Calculated properties

r2SCAN, quasi-harmonic to first order gives Y$_2$ZrN$_3$ (P$\bar{3}$m1) a r2SCAN-calculated average linear thermal expansivity at T = 300 K of 7.5 10⁻⁶/K, a mean α$_L$ (r²SCAN, 300–1000 K) of 8.6 10⁻⁶/K, a thermodynamic Gruneisen parameter γ$_{th}$ at T = 300 K from the r2SCAN meta-GGA of 1.77 and a r2SCAN thermal pressure coefficient at 300 K of 4.37 MPa/K. r2SCAN, quasi-harmonic to first order predicts that Mg$_2$VRh$_5$B$_2$ (P4/mbm) has a r2SCAN-calculated average linear thermal expansivity at T = 300 K of 9.0 10⁻⁶/K, a mean α$_L$ (r²SCAN, 300–1000 K) of 10.0 10⁻⁶/K, a thermodynamic Gruneisen parameter γ$_{th}$ at T = 300 K from the r2SCAN meta-GGA of 1.88 and a r2SCAN thermal pressure coefficient at 300 K of 5.36 MPa/K.